Simulation summary

When 4H-ZnSe [P63mc] (started as P63mc (form 2)) is calculated with MS2 (remark: doubtful: it includes the strain energy of another functional's geometry), the ΔHf is -0.66 eV atom⁻¹. When ZnSe (zincblende, F-43m) is measured, the formation enthalpy is -163.2 kJ/mol (300 K). When AuCuHgSnTe4 [I-4] is calculated with SevenNet-0 (machine-learned potential), the ΔHf is -0.19 eV atom⁻¹. We ran HSE06 on AlIn5N4Sb2 [P3m1] (remark: doubtful: it includes the strain energy of another functional's geometry) and found that its ΔHf is -0.05 eV atom⁻¹. We ran PBEsol on Pd2Pt3Fe2 [C2/m] and found that its ΔHf is -0.09 eV atom⁻¹. We ran BLYP on Ag2Nb [P6/mmm] and found that its ΔHf is 0.26 eV atom⁻¹. When Pd2Se3 [R-3m] is calculated with r2SCAN+rVV10, the ΔHf is -0.29 eV atom⁻¹. We ran PBEsol on Al4Rh5Ti3 [Pmm2] and found that its ΔHf is -0.77 eV atom⁻¹. We ran PBEsol on IrNiRh4Zr2 [Cmmm] and found that its ΔHf is -0.67 eV atom⁻¹. We ran PBEsol on NbAu3S2Se2 [Cmm2] and found that its ΔHf is -0.34 eV atom⁻¹. When C12H12I4CuN2 [P-1] is calculated with LDA (remark: doubtful: it includes the strain energy of another functional's geometry), the ΔHf is -0.13 eV atom⁻¹. We ran PET-OMat-S (machine-learned potential) on Cu7Si2 [P-3m1] and found that its ΔHf is -0.02 eV atom⁻¹. When GaBa2O4 [I4/mmm] is calculated with PBEsol, the ΔHf is -2.25 eV atom⁻¹. We ran OFR2 on NbO [P-6m2] and found that its ΔHf is -1.62 eV atom⁻¹. When NbO (Pm-3m) is measured, the formation enthalpy is -406 kJ/mol (298 K). We ran r2SCAN+D3(BJ) on C7H3F2Sb [P2_1/m] and found that its ΔHf is -0.15 eV atom⁻¹. We ran SevenNet-l3i5 (machine-learned potential) on Cu12W [Im-3] and found that its ΔHf is 0.26 eV atom⁻¹. When Pd2Pt2Ba2P3 [I-4m2] is calculated with r2SCAN+D3(BJ)-ATM, the ΔHf is -0.97 eV atom⁻¹. When Sn2MgAs2 [Cmc2_1] is calculated with r2SCAN-L (remark: doubtful: it includes the strain energy of another functional's geometry), the ΔHf is -0.09 eV atom⁻¹. When Sn4CuAu2Co [P3m1] is calculated with PET-OMat-S (machine-learned potential), the ΔHf is -0.11 eV atom⁻¹. When TaCr2B4 [Immm] is calculated with r2SCAN-L (remark: doubtful: it includes the strain energy of another functional's geometry), the ΔHf is -0.48 eV atom⁻¹. We ran LDA on Ge3Pb2C3 [P-6m2] (remark: doubtful: it includes the strain energy of another functional's geometry) and found that its ΔHf is 2.08 eV atom⁻¹. When Pt3Ti2ZrSi3 [P3m1] is calculated with r2SCAN, the ΔHf is -1.08 eV atom⁻¹. When Ni4Pt3Co [P4/mmm] is calculated with r2SCAN, the ΔHf is -0.08 eV atom⁻¹. When Pd2Ni3Co3 [Pmmm] is calculated with PET-OMat-S (machine-learned potential), the ΔHf is 0.05 eV atom⁻¹. We ran WC on Al2Co3Fe [P4/mmm] and found that its ΔHf is -0.41 eV atom⁻¹. We ran HSE06 on InAu5Pd6 [P2/m] and found that its ΔHf is -0.31 eV atom⁻¹. We ran MACE-MPA-0 (machine-learned potential) on AlPbSb [P-3m1] (remark: doubtful: it relaxed to a cell whose proportions differ from the given one's by over 8%) and found that its ΔHf is 0.09 eV atom⁻¹. We ran r2SCAN on PbZrSr2O6 [C2/m] and found that its ΔHf is -2.76 eV atom⁻¹. When PdAuSn6 [R-3] is calculated with HSE06, the ΔHf is -0.10 eV atom⁻¹. We ran BLYP on Ag8Sn [I4/mmm] (remark: doubtful: it includes the strain energy of another functional's geometry) and found that its ΔHf is 0.10 eV atom⁻¹. When MgCdZnHgSe4 [Pmm2] is calculated with PET-OMAD-S (machine-learned potential), the ΔHf is -0.65 eV atom⁻¹. When CaNaSbCl6 [P312] is calculated with PBEsol, the ΔHf is -1.62 eV atom⁻¹. When Co2Ir5SiGe3 [P3m1] is calculated with r2SCAN (remark: doubtful: it includes the strain energy of another functional's geometry), the ΔHf is 0.00 eV atom⁻¹.